1. diamond-cubic Ge [Fd-3m], Co on Ge's site, at the measured lattice, charge -2, spin 3/2, about Td symmetry, nucleus: Co with 4 Ge at 2.35 to 2.36 Å, part of the defect and with the most spin: HSE06 (remark: transition-metal guests' couplings missed their lab check; the orbital term is left out, and may be large) isotropic hyperfine coupling constant of ⁵⁹Co -59.2 MHz, ⁵⁹Co dipolar hyperfine term A_dip (A∥ = A_iso + 2A_dip) 0.00 MHz
2. tetragonal SrTiO3, Co substituting for Ti, charge -2, spin 3/2, about Ci symmetry, nucleus: Co with 6 O at 2.05 Å, part of the defect and with the most spin: DD-PBE0 on HSE06 geometries (remark: transition-metal guests' couplings missed their lab check; some of the distortion may be the host's own; the orbital term is left out, and may be large) isotropic hyperfine coupling constant of ⁵⁹Co -164 MHz, ⁵⁹Co dipolar hyperfine term A_dip (A∥ = A_iso + 2A_dip) 32.0 MHz